DFT results

Formula & Case & Functional & Remark & Result \\
\hline
α-cristobalite SiO$_2$(101) slab with single (Q3) silanols at a coverage of 4.9 nm⁻² & C atom (in CH3; bonded to 3 H, and to Si of the surface) of reacted GaMe (split into GaHO (with OH from the slab, with no bond to the surface) and CH3 (on Si)), coverage = 0.61/nm2 & r²SCAN ΔSCF on r²SCAN+rVV10 geometries & its lab check passed, but had no case like this; other products may be lower & C 1s core-level binding energy (CLBE, from the surface's pre-adsorption vacuum level, aligned to one measured peak) 289.76 eV \\
bare Ru(0001) surface & C atom (bonded to H and 2 C, and to Ru of the surface; one of 2 alike) of intact adsorbed thiophene, coverage = 0.99/nm2 & RPBE ΔSCF on r²SCAN+rVV10 geometries & its lab check passed, but had no case like this; at best metastable, as a reacted form is lower & C 1s binding energy (referenced to the Fermi level, calibrated to one measured line) 284.41 eV \\